Simulation summary

Compound  Theory  Remark  Shortest distance to an W atom at the most stable adsorption site [angstrom]  h_ad at the global-minimum site (zero at the clean surface's outermost atom) [angstrom]  Bader charge at the lowest-energy site [e]  Magnitude of the Hirshfeld atomic spin population N↑ − N↓ of the adatom at the minimum-energy site [Bohr magnetons]
single Cu adatom on W(110) with Pd in a quarter of its top layer  r2SCAN+rVV10  the added element's arrangement is assumed  2.51  1.72  -0.21  0.00